DFT results

[DD-r²SCAN] monoclinic hafnium(IV) oxide, F_O–N_i pair, ground-state structure at each charge state q (remark: the pair may not be bound; the supercell may bias an open shell's anisotropy; not checked against measurements): lowest principal value of the elastic dipole (positive if it expands the crystal) (charge +3, Fermi level at the valence band top) = 0.9 eV, middle principal value of the elastic dipole (positive if it expands the crystal) (charge +3, Fermi level at the valence band top) = 10.7 eV, highest principal value of the elastic dipole (positive if it expands the crystal) (charge +3, Fermi level at the valence band top) = 15.1 eV
[DFT (r2SCAN)] wurtzite aluminium nitride, O_i, ground-state structure at each charge state q (remark: the same atoms are lower as another defect; not checked against measurements): lowest principal value of the elastic dipole (positive if it expands the crystal) (charge +1, Fermi level at the valence band top) = 8.2 eV, middle principal value of the elastic dipole (positive if it expands the crystal) (charge +1, Fermi level at the valence band top) = 12.1 eV, highest principal value of the elastic dipole (positive if it expands the crystal) (charge +1, Fermi level at the valence band top) = 21.4 eV
[DFT (r2SCAN)] 4H-carborundum, F_C–V_C pair, ground-state structure at each charge state q (remark: not checked against measurements): lowest principal value of the elastic dipole (positive if it expands the crystal) (charge +1, Fermi level at the valence band top) = -16.1 eV, middle principal value of the elastic dipole (positive if it expands the crystal) (charge +1, Fermi level at the valence band top) = 7.2 eV, highest principal value of the elastic dipole (positive if it expands the crystal) (charge +1, Fermi level at the valence band top) = 23.8 eV
[hybrid DFT (HSE06)] α-aluminum(III) oxide (R-3c), V_O–V_O pair, ground-state structure at each charge state q (remark: not checked against measurements): lowest principal value of the elastic dipole (positive if it expands the crystal) (charge +2, Fermi level at the valence band top) = -4.8 eV, middle principal value of the elastic dipole (positive if it expands the crystal) (charge +2, Fermi level at the valence band top) = 2.2 eV, highest principal value of the elastic dipole (positive if it expands the crystal) (charge +2, Fermi level at the valence band top) = 16.7 eV
[DFT (PBEsol)] monoclinic zirconium(IV) oxide, Ru_i, in the most stable geometry along its diffusion pathway (remark: a rival form or path lies close; the supercell may bias an open shell's anisotropy; not checked against measurements): lowest principal value of the elastic dipole (positive if it expands the crystal) (charge +4, Fermi level at the valence band top) = -4.7 eV, middle principal value of the elastic dipole (positive if it expands the crystal) (charge +4, Fermi level at the valence band top) = 11.7 eV, highest principal value of the elastic dipole (positive if it expands the crystal) (charge +4, Fermi level at the valence band top) = 26.0 eV
[DFT (r2SCAN)] wurtzite GaN (P63mc), Sb on Ga's site, in its lowest form at each charge (remark: not checked against measurements): lowest principal value of the elastic dipole (positive if it expands the crystal) (charge +1, Fermi level at the valence band top) = 13.4 eV, middle principal value of the elastic dipole (positive if it expands the crystal) (charge +1, Fermi level at the valence band top) = 14.8 eV, highest principal value of the elastic dipole (positive if it expands the crystal) (charge +1, Fermi level at the valence band top) = 14.8 eV
[DD-r²SCAN] elemental silicon-I, Fe_i, ground-state structure at each charge state q: lowest principal value of the elastic dipole (positive if it expands the crystal) (charge +1, Fermi level at the valence band top) = 2.6 eV, middle principal value of the elastic dipole (positive if it expands the crystal) (charge +1, Fermi level at the valence band top) = 2.6 eV, highest principal value of the elastic dipole (positive if it expands the crystal) (charge +1, Fermi level at the valence band top) = 3.5 eV